First-principles data

## hexagonal V4InSnC2 (P-6m2, no. 187)
GGA-PBEsol results
remark: without LO-TO splitting
highest zone-center phonon: 690 cm⁻¹

## Cu4ZrS4 (I-42m), +1.6% biaxial strain in the (110) plane, other dimensions held
r²SCAN results
remark: without LO-TO splitting
highest zone-center phonon: 411 cm⁻¹